Calculated properties

- Na6ZnSn2 [C2/m], -0.8% biaxial strain in the (010) plane: r2SCAN meta-GGA energy relative to the unstrained cell 0.918 meV/atom, mean in-plane stress, positive in tension -0.273 GPa
- osmium diphosphide (OsP2) [Pnnm], using the OsAs2 cell parameters: r2SCAN meta-GGA calculated smallest direct gap 0.992 eV